Computed values

Within r2SCAN ΔSCF, O on S's site next to O on S's site in 2H-MoS2 (P63/mmc) (2H polytype, at the measured lattice, charge 0, atom: O with 3 Mo at 2.06 Å and 1 O at 2.35 Å, part of the defect) (remark: such values missed their lab check) is found to have an O 1s BE shift referenced to the oxygen-on-sulfur defect with charge 0 of -0.02 eV, an O 1s BE shift due to initial-state effects, relative to the O-on-S defect at q = 0 of -0.06 eV and a core-hole screening contribution to the O 1s binding-energy shift with respect to substitutional O_S with charge 0 of 0.04 eV.
A recoiling O atom in Al2O3 (corundum structure, bonded to 4 Al, 190-atom cell at 0 K, kicked about 3° off the line of one of its bonds, away from that neighbour, 45° from pointing at a bonded neighbour, 60° from the c axis, on a line that passes 1.0 Å from the O atom 4.5 Å ahead, one trajectory after a recoil of 35.7 eV) was studied in r2SCAN molecular dynamics, where its ΔE$_{pot}$ at 2.71 fs (relative to the pristine crystal) equals 3.14 eV, its ΔE$_{pot}$ at 3.81 fs (relative to the pristine crystal) equals 5.93 eV, its ΔE$_{pot}$ at 5.52 fs (relative to the pristine crystal) equals 10.90 eV, its ΔE$_{pot}$ at 8.69 fs (relative to the pristine crystal) equals 16.01 eV, its ΔE$_{pot}$ at 12.51 fs (relative to the pristine crystal) equals 15.55 eV and its ΔE$_{pot}$ at 18.45 fs (relative to the pristine crystal) equals 17.64 eV.
Within r2SCAN+rVV10, polar orthorhombic (Pca21) Hf0.5Zr0.5O2 with Mg on 3.12% of the cation sites and compensating vacancies on 1.56% of the O sites (clamped to the polar phase's (111) plane at +2% biaxial strain, in its own lowest orientation, one quasi-random Zr16Hf15MgO63 cell) (remark: not checked against measurements) is found to have a shortest lattice parameter of the pseudocubic cell of 5.084 angstrom, a pseudocubic lattice parameter b$_{pc}$, with a$_{pc}$ ≤ b$_{pc}$ ≤ c$_{pc}$ of 5.102 angstrom and a long-axis lattice parameter of the pseudocubic cell of 5.290 angstrom.
A substitutional Pd dopant in diamond (carbon) (charge state +1, 1 unpaired electron) was studied in r2SCAN (remark: rough, as its spin state depends on the k-points), where its on-site spring constant k$_{min}$ of palladium in the most compliant direction equals 36.8 eV/Å², its middle eigenvalue of the on-site force-constant matrix of Pd equals 36.8 eV/Å² and its on-site force constant of Pd along the stiffest direction equals 45.3 eV/Å².
An Al-on-Hf substitution next to a N-on-O substitution in HZO (HfZrO$_{4}$) (Pc) (ordered phase of the alloy, minimum-energy defect configuration at each q) was studied in HSE06 (remark: the supercell may bias an open shell's anisotropy; not checked against measurements), where its strain derivative of the defect formation energy, dE_f/dε, for biaxial tension in the (001) plane, q = +3, E$_{F}$ at the VBM equals -85 meV/% and its rate of change of formation energy with axial tensile strain, stress applied along [100] only, charge +3, electron chemical potential at the valence band maximum equals -66 meV/%.
the gas-phase dissociation Mo(NtBu)Me → Mo(NtBu) + CH3 was studied in r2SCAN-D4//ωB97X-D3(BJ) (remark: not checked against measurements; a ground state's spin is unsure), where its ΔE$_{diss}$(0 K) equals 3.13 eV.
Within ωB97X-D3(BJ), the exchange reaction WF$_{6}$(g) + AlI$_{3}$(g) → WF$_{5}$I(g) + AlFI$_{2}$(g) is found to have a S(products) − S(reactants) at 298 K and 1 bar of 28.0 J/(mol K) and a ΣZPE(products) − ΣZPE(reactants) of -1.1 kJ/mol.
the product complex of the gas-phase reaction MoCl5 + Si(OH)(NH2)3 → Mo(OSi(NH2)3)Cl4 + HCl (doublet; second reactant: a molecular model of a silanol on nitride; surface modeled: silicon nitride) was studied in ωB97M-V//ωB97X-D3(BJ) (remark: not checked against measurements), where its H$_{rel}$ (298 K, separated reactants as zero) equals -122.8 kJ/mol.
Within LC-ωPBE-D3(BJ)/SMD//B3LYP-D4, aq. H$_{2}$O$_{2}$ oxidation of SiH$_{3}$-GeH$_{3}$ (Si-Ge bond, SiGe cluster model) (3 additional explicit water molecules, 1 M etchant, stepwise oxidation) (remark: this method missed its lab check; ωB97M-V's barriers for Ge and SiGe are far above those from measured etch rates) is found to have a ΔG‡ at 25 °C (maximum rise in G from the reactants or any prior minimum) of 156.3 kJ/mol and a log10(k$_{Eyring}$/s⁻¹) per bond at 25 °C with 1 mol/L etchant of -14.6.
the reaction MoO(OH)N* + H* → MoON* + H2O* on Mo/N-terminated β-Mo2N(001) was studied in rev-vdW-DF2 (remark: this method missed its lab check; the saddle is only one stage's, and another may be higher; DFT didn't follow the whole path), where its reaction barrier referenced to the separately adsorbed reactants equals 1.85 eV.
Within B2GP-PLYP-D3(BJ)//ωB97X-D3(BJ), the gas-phase ion-pair formation e⁻ + AlMe(OSiH3) → AlMe⁺ + SiH3O⁻ + e⁻ (remark: not checked against measurements) is found to have a thermodynamic threshold energy at 0 K of 8.84 eV.
Within transition-state theory with Eckart tunneling on r2SCAN-D4//ωB97X-D3(BJ), the gas-phase abstraction Ni(tmeda)Cl2 + CH3 → Ni(CH3N(CH2)CH2CH2N(CH3)CH3)Cl2 + CH4 (tmeda: tetramethylethylenediamine) (remark: not checked against measurements; spin-contaminated) is found to have a common logarithm of the high-pressure limiting rate coefficient in cm³ molecule⁻¹ s⁻¹ at 100 °C of -21.8, a common logarithm of the high-pressure limiting rate coefficient in cm³ molecule⁻¹ s⁻¹ at 200 °C of -20.3, a common logarithm of the high-pressure limiting rate coefficient in cm³ molecule⁻¹ s⁻¹ at 300 °C of -19.3 and a common logarithm of the high-pressure limiting rate coefficient in cm³ molecule⁻¹ s⁻¹ at 400 °C of -18.5.
Within PBEsol on r2SCAN+rVV10 geometries, perovskite SrTiO3 ((110) film at 0% biaxial strain, space group R3c, pseudocubic axes a ≤ b) (remark: not checked against measurements; its symmetry isn't settled) is found to have an average Born effective charge of O along the a axis of -3.24 e, a ⟨Z*$_{bb}$⟩ of O of -3.23 e and an average c-axis Born charge of oxygen of -3.24 e.
Within optB88-vdW//rev-vdW-DF2, the reaction Ta(N(CH3)2)2* → Ta(N(CH3)2)* + N(CH3)2* on Al-terminated Al3Ta(110) (remark: this method puts whole depositions too far uphill) is found to have a reaction energy relative to isolated adsorbed species, without coadsorbate interactions of 0.32 eV.
Within PBEsol on HSE06 geometries, a vacant O site in monoclinic zirconia (charge +1, spin 1/2, on the O site with 3 Zr at a mean 2.09 Å, about C1 symmetry, nucleus: O with 4 Zr at 2.12 to 2.36 Å, 4.43 Å from the atom with the most spin) is found to have a ¹⁷O A$_{iso}$ of -4.53 MHz, an anisotropic part b of the ¹⁷O hyperfine interaction (A∥ = a$_{iso}$ + 2b) of -3.25 MHz, an oxygen-17 quadrupole coupling constant (QCC) of -0.63 MHz and a site spin magnetisation (Voronoi-cell integration) of 0.058 electrons.
Within LAK on r2SCAN geometries, an O atom (bonded to 2 In and 2 Zn; 3.19 Å from the defect) at interstitial H (charge +1; as a hydroxyl; nearest metals In at 2.6 Å, Zn at 2.6 Å, Ga at 2.7 Å, In at 2.8 Å and Zn at 2.8 Å) in low-density a-InGaZnO$_{4}$ (ρ = 5.24 g/cm³) (remark: such values missed their lab check; a learned potential made the glass) is found to have a ¹⁷O quadrupole coupling constant (C_Q) of 2.26 MHz.
Within PBE0-D3(BJ)//ωB97X-D3(BJ), the gas-phase dissociative ionization e⁻ + TaF2(NH2) → TaF(NH2)⁺ + F + 2 e⁻ (remark: not checked against measurements; a ground state's spin is unsure) is found to have a thermodynamic threshold energy at 0 K of 13.54 eV.
Within HSE06 + Boltzmann transport with a constant mean free path, Pt$_{5}$Al$_{3}$ (Pbam) (after r2SCAN structural relaxation, unit cell with c < a < b) (remark: the same calculation in r2SCAN missed its lab check) is found to have an ordinary Hall coefficient for B ∥ a and ω$_{cτ}$ ≪ 1 at 295 K (R$_{H}$ < 0 for electrons) of -8.51 ×10⁻¹⁰ m³/C, a weak-field ordinary Hall coefficient at 295 K with the magnetic field along the b axis of -4.85 ×10⁻¹⁰ m³/C, a low-field ordinary Hall coefficient R$_{H}$ at 295 K for B ∥ c of -3.84 ×10⁻¹⁰ m³/C and a direction-averaged ordinary low-field Hall coefficient R$_{H}$ at 295 K (negative for electrons) of -5.73 ×10⁻¹⁰ m³/C.
AlH$_{2}$(CH$_{3}$)(ads) → AlH$_{2}$(ads) + CH$_{3}$(ads) on Al-terminated theta-CuAl$_{2}$(001) was studied in rev-vdW-DF2, where its length of the breaking Al-C bond in the transition state equals 2.19 angstrom, its absolute value of the transition-state imaginary frequency, frozen slab equals 48 cm⁻¹, its net atomic Bader charges summed over the adsorbate in the transition state equals -0.87 e and its ZPE correction to E$_{a}$,fwd equals -0.04 eV.
Within LDA, wurtzite AlN with Zn on 12.5% of the cation sites and Hf on 12.5% of the cation sites (stress-free, one quasi-random Al36Zn6Hf6N48 cell) (remark: the same calculation in r2SCAN+rVV10 missed its lab check) is found to have an ε$_{∞}$,⊥ of 5.20 and an ε$_{zz}$^∞ (z ∥ c) of 5.52.
Within LAK on r2SCAN geometries, Al-doped ZnO (P63mc, 2.08% of Zn sites substituted, 8.8×10²⁰ cm⁻³) (regularly spaced neutral dopants, constrained to the pristine r2SCAN cell, no SO coupling) (remark: the same calculation in HSE06 missed its lab check) is found to have a Fermi level position with respect to the valence band edge (E$_{F}$ − E$_{v}$) of 2.483 eV, an increase in the optical absorption threshold energy of 1.136 eV, an optical effective mass of electrons m*$_{opt}$ of 0.439 m_e and a ħω_p of 1.66 eV.
An O vacancy (charge +1; the missing O was bonded to 1 In and 3 Ga; nearest metals Ga at 2.1 Å, In at 2.1 Å, Ga at 2.2 Å, Ga at 2.4 Å and Ga at 3.2 Å) in amorphous In-Ga-O with In:Ga = 1:2 was studied in HSE06 (remark: not checked against measurements; a learned potential made the glass; it may ionize in a larger cell), where its energy relative to the average of the two neighboring charge states (positive if this form is never stable) equals 0.62 eV.
the gas-phase electron-impact dissociative ionization GeFI$_{3}$ + e⁻ → I⁺ + GeFI$_{2}$ + 2e⁻ was studied in ωB97M-V//ωB97X-D3(BJ) (remark: not checked against measurements), where its thermodynamic threshold energy at 0 K equals 12.63 eV.
Ru self-diffusion along the coincidence interface of Ru(0001) with two sheets of graphene (13:16 coincidence cell, 13.9° rotation, graphene strained -1% and -1%) was studied in RPBE+D4 (remark: the same calculation in r2SCAN missed its lab check; an idealized interface; its dispersion energy is unsure; not relaxed in its magnetic state), where its E$_{vf}$ of Ru equals 1.32 eV.
A Ga atom (neighbours O at 1.81, 1.88, 1.89 and 1.93 Å; nearest metal Ga at 3.01 Å; 4.31 Å from the defect) at an O vacancy (charge +1; the missing O was bonded to 3 Ga; nearest metals Ga at 1.7 Å, Ga at 1.9 Å, Ga at 2.5 Å, Ga at 3.0 Å and Ga at 3.5 Å) in amorphous Ga$_{2}$O$_{3}$ was studied in r2SCAN (remark: not checked against measurements; a learned potential made the glass; this method's Ga and In couplings were 30 to 70% too small in two measured radicals; the isotropic part lacks core polarization; this form is never the stable one in HSE06), where its isotropic ⁶⁹Ga hyperfine interaction A$_{iso}$ equals 69.2 MHz, its ⁶⁹Ga hyperfine tensor eigenvalue closest to zero equals 65.4 MHz, its intermediate-magnitude principal value of the ⁶⁹Ga hyperfine tensor equals 66.0 MHz and its principal ⁶⁹Ga hyperfine coupling constant of largest magnitude equals 76.3 MHz.
Within r2SCAN, oxygen vacancy near the a-Al$_{2}$O$_{3}$/a-InGaZnO$_{4}$ interface (2.0 Å into the amorphous Al2O3 from interface 1, total charge +2, reaction: H in the O vacancy + H on a nearby anion → the vacancy + H2) (remark: one path at one site in one model; not checked against measurements) is found to have a forward reaction barrier of 1.42 eV, a back-reaction barrier, E$_{b}$,rev of 0.42 eV and a total-energy change from initial to final state of 0.99 eV.
Within HSE06 on r2SCAN+rVV10 geometries, nitrogen substituted for oxygen at the 180° domain wall on the (11-20) plane of LiNbO$_{3}$ (space group R3c) (for the Y wall, with a charge--1 defect at (0.25, 0.625, 0.875) in rhombohedral coordinates of the non-polar parent and a wall defect density of 1 per 82 Å²) (remark: not checked against measurements) is found to have a domain-wall motion barrier without the defect, for the same wall area of 0.219 eV.
Within r2SCAN, Mg at the coincidence interface of Cu(111) with N-terminated WC-type TaN(0001) (substituting for Cu 2.9 Å from the interface plane, one solute atom per 0.66 nm², matched at 4:3 surface cells, rotated by 30°, TaN strained by -0.6% and -0.6%) (remark: not checked against measurements; an idealized interface, with no sites tried inside the TaN) is found to have an E$_{seg}$ vs. substitutional solute in bulk Cu (E$_{seg}$ < 0: segregation favored) of 0.00 eV.
The reaction HF(g) → F(surface) + 1/2 H2(g) on initially clean W(110) after adsorption of 21.2 F atoms per nm² (0.85 nm² slab cell) was studied in r2SCAN+rVV10 (remark: this method missed its lab check; a rebuilt layer, which a real surface needn't reach), where its average reaction energy from zero to this coverage equals -1.08 eV.
the (32-52) twin boundary in hcp Zr was studied in r2SCAN (remark: not checked against measurements; r2SCAN puts another bulk phase lower; a lower structure may exist; may depend on the cell's size), where its ideal work of separation referenced to relaxed pristine surfaces equals 3.02 J/m2.
Within HISS, the W interstitial in wurtzite gallium nitride (total magnetic moment 1 μB for q = +3 and 2 μB for q = +2, metastable configuration at q = +2) (remark: from an extrapolated curve; such barriers missed their lab check, and real ones can be far lower) is found to have a classical electron trapping barrier from configuration-coordinate potential energy curves, defect charge +3 before capture of 0.62 eV and a classical hole trapping barrier from configuration-coordinate potential energy curves, defect charge +2 before capture of 1.03 eV.
Cu segregant at the Ti-terminated Mo(110)/TiN(111) coincidence interface (one impurity atom per 0.98 nm², near-coincidence match of 14:13 surface cells, in-plane rotation 0.8°, misfit accommodated by straining TiN 0.2% and -2.7%) was studied in RPBE (remark: the same calculation in r2SCAN missed its lab check; an idealized interface, with no sites tried inside the TiN), where its Rice-Wang embrittlement energy per solute atom, signed negative for embrittlers and positive for cohesion enhancers, solute ending up on the TiN fracture surface equals -0.67 eV.